Calculated properties

crystal; space group; system; functional; remark; result
Zr4CdGa; #97; ε = +2% along [110], all other strain components zero; LDA; -; density of states N(E) averaged over approximately EF ± 0.2 eV 1.146 states/eV per atom
AuMn2Zn; #119; -; PBEsol; not the ground state; "density of states N(E) averaged over approximately EF ± 0.2 eV 0.879 states/eV per atom; Fermi-surface average of vF 2.942 10⁵ m/s; spin polarization ratio near the Fermi energy -60.91 %; isotropic shear modulus μ (Hill approximation) 47.76 GPa; polycrystalline Young's modulus (Hill) 127.1 GPa; elastic stiffness coefficient c11 166.0 GPa"
CoBiS; #31; +2.25% biaxial strain in (010), no Poisson relaxation; r2SCAN-L; -; "density of states N(E) averaged over approximately EF ± 0.2 eV 0.332 states/eV per atom; strain energy per atom 11.78 meV/atom; average of the two in-plane principal stresses (tension taken as positive) 4.729 GPa"
Sn2Si3C3; #6; (100) biaxial strain, ε = +0.5%; optB88-vdW; -; density of states N(E) averaged over approximately EF ± 0.2 eV 0.186 states/eV per atom
TaFeIr2; I-4m2; -; r2SCAN; not the ground state; "density of states N(E) averaged over approximately EF ± 0.2 eV 0.591 states/eV per atom; Fermi-surface average of vF 3.306 10⁵ m/s; spin polarization ratio near the Fermi energy -26.02 %; maximum spin magnetic moment on a single atom 3.028 μ_B"
HgSiTe; Pmmn; on the lattice of HgSiSe; SCAN+rVV10; -; density of states N(E) averaged over approximately EF ± 0.2 eV 0.370 states/eV per atom
TaNi2B2; #139; -; rMS-RPBEl; -; density of states N(E) averaged over approximately EF ± 0.2 eV 0.566 states/eV per atom
HfAs2; #129; -; revTPSS; -; density of states N(E) averaged over approximately EF ± 0.2 eV 0.304 states/eV per atom
W7Cu; #12; in the W7Ag lattice; HISS; -; density of states N(E) averaged over approximately EF ± 0.2 eV 0.290 states/eV per atom
CaLuGaSi; #38; in the CaLaGaSi lattice; mBEEF; -; density of states N(E) averaged over approximately EF ± 0.2 eV 0.593 states/eV per atom
Ga4Se3S2; C2/m; -; PBEsol; -; "density of states N(E) averaged over approximately EF ± 0.2 eV 0.197 states/eV per atom; isotropic shear modulus μ (Hill approximation) 33.59 GPa; polycrystalline Young's modulus (Hill) 84.05 GPa; Poisson's ratio (Voigt–Reuss–Hill average) 0.251; polycrystalline longitudinal elastic wave velocity vl 4.326 km s⁻¹; isotropic aggregate VS 2.494 km s⁻¹"
fluorite-type PtGa2; Fm-3m; +2% uniaxial strain along [001]; PBEsol; -; "density of states N(E) averaged over approximately EF ± 0.2 eV 0.380 states/eV per atom; Fermi-surface average of vF 10.49 10⁵ m/s; free-carrier plasma energy averaged over all directions 8.293 eV; Drude plasma frequency for light polarized in the basal plane 8.144 eV; free-carrier plasma energy in the c direction 8.583 eV; ⟨ρλ⟩ (orientational average) 8.045 10⁻¹⁶ Ω m²"
Ti2Se; #194; -; rev-vdW-DF2; -; density of states N(E) averaged over approximately EF ± 0.2 eV 0.651 states/eV per atom
YZrIn; #107; -; HISS; -; "density of states N(E) averaged over approximately EF ± 0.2 eV 0.542 states/eV per atom; Fermi-surface average of vF 4.870 10⁵ m/s"
ZrV2B6; #191; in the NbV2B6 lattice; rev-vdW-DF2; -; density of states N(E) averaged over approximately EF ± 0.2 eV 0.353 states/eV per atom
Sr2Cu; #58; in the Sr2Au lattice; MS-PBEl; -; density of states N(E) averaged over approximately EF ± 0.2 eV 0.682 states/eV per atom